Simulation summary

Compound, Case, Functional, Remark, Φ_coated − Φ_uncoated (step in E_vac at zero band bending) [eV]
"H/Si(110) (1 ML, on-top sites)", "ordered monolayer of the alkyne C12H5F17 (Si-H* + R-C≡CH → Si-CH=CHR*, R = 1H,1H,2H,2H-perfluorodecyl), 3.19 molecules/nm², 2 per cell", rev-vdW-DF2, this kind of calculation missed its lab check; such changes were mostly too negative, 0.27